Computed values

HSE06 ΔSCF on r2SCAN+rVV10 geometries gives an O atom (in Cl3H3HfO4Ta; bonded to H, Ta and Hf) of the adsorbed product of the step Ta-O-H* + HfCl4 → Ta-O-HfCl3* + HCl (earlier: TaCl5 binds at O-H and loses Cl as HCl, then H2O replaces the grafted group's Cl with OH, releasing HCl (four times)) on α-cristobalite SiO2(101) with 4.9 single silanols per nm² (coverage 0.61 per nm²) (remark: its lab check passed, but had no case like this; the product may have lower forms) a BE(O 1s) relative to E_vac of the surface prior to adsorption (single-line experimental calibration) of 538.29 eV and an O 1s binding energy shift relative to the substrate peak of 0.34 eV.